Formula  Symmetry  Functional  Result
Rb3U2ZrSe6  C2/m  r2SCAN+rVV10  electrons per atom (filled shells, Se 4p) 4.7; band centre from the Fermi level (filled shells, Se 4p) -3.71 eV
Ni₂Rh₃O₈  C2/m, monoclinic  r2SCAN+U  electrons per atom (filled shells, Ni 3d) 8.2; band centre from the Fermi level (filled shells, Ni 3d) -3.63 eV; electrons per atom (filled shells, Rh 4d) 7.0; band centre from the Fermi level (filled shells, Rh 4d) -3.20 eV; electrons per atom (filled shells, O 2p) 4.9; band centre from the Fermi level (filled shells, O 2p) -4.24 eV
Pb₅GeBr₁₂  C2/m, monoclinic  r2SCAN+rVV10  electrons per atom (filled shells, Pb 6s) 2.0; band centre from the valence band top (filled shells, Pb 6s) -6.65 eV; electrons per atom (filled shells, Pb 6p) 1.4; electrons per atom (filled shells, Ge 4s) 2.0; band centre from the valence band top (filled shells, Ge 4s) -5.89 eV; electrons per atom (filled shells, Ge 4p) 1.6
Co₅Sn₇  I4mm, tetragonal  r²SCAN  electrons per atom (filled shells, Co 3d) 8.0; band centre from the Fermi level (filled shells, Co 3d) -1.69 eV; electrons per atom (filled shells, Sn 5s) 1.4; band centre from the Fermi level (filled shells, Sn 5s) -7.65 eV; electrons per atom (filled shells, Sn 5p) 2.7; band centre from the Fermi level (filled shells, Sn 5p) -3.80 eV
RbTlSr2I6  R3  r2SCAN+rVV10  electrons per atom (filled shells, Rb 4p) 6.0; band centre from the valence band top (filled shells, Rb 4p) -9.83 eV; electrons per atom (filled shells, Tl 6s) 2.0; band centre from the valence band top (filled shells, Tl 6s) -3.62 eV; electrons per atom (filled shells, Tl 6p) 0.9; electrons per atom (filled shells, I 5p) 5.7
Ni₁₅PdGe₄  P4/mmm, tetragonal  r²SCAN  electrons per atom (filled shells, Ge 4p) 3.1; band centre from the Fermi level (filled shells, Ge 4p) -4.98 eV
YNiCuAl  R3m  r²SCAN  electrons per atom (filled shells, Y 4d) 2.1; band centre from the Fermi level (filled shells, Y 4d) -2.41 eV; electrons per atom (filled shells, Ni 3d) 8.9; band centre from the Fermi level (filled shells, Ni 3d) -1.93 eV; electrons per atom (filled shells, Cu 3d) 9.7; band centre from the Fermi level (filled shells, Cu 3d) -3.62 eV
FGT (Fe₃GeTe₂)  P6₃/mmc, hexagonal  r2SCAN+rVV10  electrons per atom (filled shells, Fe 3d) 6.8; band centre from the Fermi level (filled shells, Fe 3d) -2.69 eV; electrons per atom (filled shells, Ge 4s) 1.5; band centre from the Fermi level (filled shells, Ge 4s) -9.76 eV; electrons per atom (filled shells, Ge 4p) 3.0; band centre from the Fermi level (filled shells, Ge 4p) -4.54 eV
Ti5Mn4Ir  P4/mmm  r²SCAN  electrons per atom (filled shells, Ti 3d) 2.9; band centre from the Fermi level (filled shells, Ti 3d) -1.89 eV; electrons per atom (filled shells, Mn 3d) 5.9; band centre from the Fermi level (filled shells, Mn 3d) -1.68 eV; electrons per atom (filled shells, Ir 5d) 8.0; band centre from the Fermi level (filled shells, Ir 5d) -3.67 eV
Ti₄ZnC₂As  P6̄m2, hexagonal  r²SCAN  electrons per atom (filled shells, As 4s) 1.6; band centre from the Fermi level (filled shells, As 4s) -11.46 eV; electrons per atom (filled shells, As 4p) 3.7; band centre from the Fermi level (filled shells, As 4p) -3.67 eV
Ba₃Au₄In₇  C2/m, monoclinic  r²SCAN  electrons per atom (filled shells, In 5p) 2.3; band centre from the Fermi level (filled shells, In 5p) -2.74 eV
Y₆IrTe₂  P6̄2m, hexagonal  r2SCAN+rVV10  electrons per atom (filled shells, Y 4d) 2.2; band centre from the Fermi level (filled shells, Y 4d) -1.85 eV; electrons per atom (filled shells, Ir 5d) 8.0; band centre from the Fermi level (filled shells, Ir 5d) -2.88 eV; electrons per atom (filled shells, Te 5s) 1.6; band centre from the Fermi level (filled shells, Te 5s) -12.57 eV
Zr₂Co₂In  P4/mbm, tetragonal  r²SCAN  electrons per atom (filled shells, Zr 4d) 3.2; band centre from the Fermi level (filled shells, Zr 4d) -2.09 eV; electrons per atom (filled shells, Co 3d) 7.8; band centre from the Fermi level (filled shells, Co 3d) -2.16 eV; electrons per atom (filled shells, In 5s) 1.1; band centre from the Fermi level (filled shells, In 5s) -6.20 eV
Ba₃B₂S₆  C2/c, monoclinic  r2SCAN+rVV10  electrons per atom (filled shells, Ba 5p) 6.0; band centre from the valence band top (filled shells, Ba 5p) -12.10 eV; electrons per atom (filled shells, B 2p) 2.3; electrons per atom (filled shells, S 3p) 4.9; band centre from the valence band top (filled shells, S 3p) -2.09 eV
Ba₃SnSb₂O₉  P3̄m1, trigonal  r²SCAN  electrons per atom (filled shells, Ba 5p) 5.9; band centre from the Fermi level (filled shells, Ba 5p) -13.67 eV; electrons per atom (filled shells, Sn 5s) 0.7; band centre from the Fermi level (filled shells, Sn 5s) -8.42 eV; electrons per atom (filled shells, Sn 5p) 0.9; band centre from the Fermi level (filled shells, Sn 5p) -6.71 eV
GeB₂O₅  P1, triclinic  r2SCAN+rVV10  electrons per atom (filled shells, Ge 4s) 0.6; band centre from the valence band top (filled shells, Ge 4s) -7.69 eV; electrons per atom (filled shells, Ge 4p) 1.0; band centre from the valence band top (filled shells, Ge 4p) -4.36 eV; electrons per atom (filled shells, B 2p) 1.0; band centre from the valence band top (filled shells, B 2p) -4.30 eV
Sr₄Al₆PoO₁₂  I4̄3m, cubic  r²SCAN  electrons per atom (filled shells, Al 3p) 0.7; band centre from the valence band top (filled shells, Al 3p) -4.27 eV; electrons per atom (filled shells, Po 6p) 5.3; band centre from the valence band top (filled shells, Po 6p) -0.12 eV; electrons per atom (filled shells, O 2p) 5.3; band centre from the valence band top (filled shells, O 2p) -3.36 eV
Ba₂Rh₃AgSn₄  P4̄m2, tetragonal  r²SCAN  electrons per atom (filled shells, Ba 5p) 6.0; band centre from the Fermi level (filled shells, Ba 5p) -13.34 eV; electrons per atom (filled shells, Rh 4d) 8.6; band centre from the Fermi level (filled shells, Rh 4d) -2.02 eV; electrons per atom (filled shells, Ag 4d) 9.8; band centre from the Fermi level (filled shells, Ag 4d) -5.32 eV
Cu₂InS₃  Fdd2, orthorhombic  r²SCAN  electrons per atom (filled shells, Cu 3d) 9.6; band centre from the Fermi level (filled shells, Cu 3d) -2.19 eV; electrons per atom (filled shells, In 5s) 1.0; band centre from the Fermi level (filled shells, In 5s) -6.86 eV; electrons per atom (filled shells, In 5p) 1.5; electrons per atom (filled shells, S 3p) 4.8
La₄SnSi₃  Cm, monoclinic  r²SCAN  electrons per atom (filled shells, La 5d) 2.2; band centre from the Fermi level (filled shells, La 5d) -1.88 eV; electrons per atom (filled shells, La 4f) 0.1; band centre from the Fermi level (filled shells, La 4f) -1.50 eV; electrons per atom (filled shells, Sn 5s) 1.3; band centre from the Fermi level (filled shells, Sn 5s) -7.45 eV
RbCu2AuS2  C2/m  r2SCAN+rVV10  electrons per atom (filled shells, Rb 4p) 6.0; band centre from the valence band top (filled shells, Rb 4p) -11.15 eV; electrons per atom (filled shells, Cu 3d) 9.7; band centre from the valence band top (filled shells, Cu 3d) -2.33 eV; electrons per atom (filled shells, Au 5d) 9.6; band centre from the valence band top (filled shells, Au 5d) -4.14 eV
Ti₂Ge  Pnma, orthorhombic  r²SCAN  electrons per atom (filled shells, Ti 3d) 3.0; band centre from the Fermi level (filled shells, Ti 3d) -1.46 eV; electrons per atom (filled shells, Ge 4s) 1.4; band centre from the Fermi level (filled shells, Ge 4s) -9.18 eV; electrons per atom (filled shells, Ge 4p) 3.2; band centre from the Fermi level (filled shells, Ge 4p) -3.15 eV
CeMo2O8  P-3m1  r2SCAN+rVV10  electrons per atom (filled shells, Ce 5d) 1.3; band centre from the valence band top (filled shells, Ce 5d) -2.70 eV; electrons per atom (filled shells, Ce 4f) 0.8; band centre from the valence band top (filled shells, Ce 4f) -1.29 eV; electrons per atom (filled shells, Mo 4d) 3.4; band centre from the valence band top (filled shells, Mo 4d) -3.34 eV
ScCoSi₂  Pnma, orthorhombic  r²SCAN  electrons per atom (filled shells, Sc 3d) 2.1; band centre from the Fermi level (filled shells, Sc 3d) -2.75 eV; electrons per atom (filled shells, Co 3d) 8.1; band centre from the Fermi level (filled shells, Co 3d) -2.15 eV; electrons per atom (filled shells, Si 3p) 2.9; band centre from the Fermi level (filled shells, Si 3p) -4.21 eV
C₁₁H₁₁BrN₂O₂  P2₁, monoclinic  r2SCAN+rVV10  electrons per atom (filled shells, N 2p) 3.7; band centre from the valence band top (filled shells, N 2p) -4.63 eV; electrons per atom (filled shells, Br 4p) 5.0; band centre from the valence band top (filled shells, Br 4p) -1.99 eV
K₂CmF₆  Immm, orthorhombic  r²SCAN  electrons per atom (filled shells, F 2p) 5.6; band centre from the valence band top (filled shells, F 2p) -2.10 eV
TlFe₂Se₂  Cmcm, orthorhombic  r²SCAN  electrons per atom (filled shells, Tl 6s) 1.9; band centre from the valence band top (filled shells, Tl 6s) -6.05 eV; electrons per atom (filled shells, Tl 6p) 1.0; electrons per atom (filled shells, Fe 3d) 6.6; band centre from the valence band top (filled shells, Fe 3d) -3.12 eV; electrons per atom (filled shells, Se 4p) 4.7
C₁₂H₁₀N₂O  Pc, monoclinic  r2SCAN+rVV10  electrons per atom (filled shells, N 2p) 3.7; band centre from the valence band top (filled shells, N 2p) -5.03 eV
CaMg₃Al₂  C2/m, monoclinic  r²SCAN  electrons per atom (filled shells, Al 3p) 3.3; band centre from the Fermi level (filled shells, Al 3p) -2.05 eV
Ba₄AlSi₃  Pmm2, orthorhombic  r²SCAN  electrons per atom (filled shells, Ba 5p) 6.0; band centre from the Fermi level (filled shells, Ba 5p) -14.07 eV; electrons per atom (filled shells, Al 3p) 2.7; band centre from the Fermi level (filled shells, Al 3p) -1.98 eV; electrons per atom (filled shells, Si 3p) 3.6; band centre from the Fermi level (filled shells, Si 3p) -2.05 eV
Zr3S4  P-1  r²SCAN  electrons per atom (filled shells, Zr 4d) 3.0; electrons per atom (filled shells, S 3p) 4.6; band centre from the Fermi level (filled shells, S 3p) -4.83 eV
Ba₃LaO₄  C2/m, monoclinic  r²SCAN  electrons per atom (filled shells, O 2p) 5.1; band centre from the Fermi level (filled shells, O 2p) -4.33 eV